DFT results

optB86b-vdW gives Pd7CuAu in Cm (remark: doubtful: it includes the strain energy of another functional's geometry) an energy of mixing from Pd7Cu2 and Pd7Au2 in the C2/m structure of -1.269 meV/atom.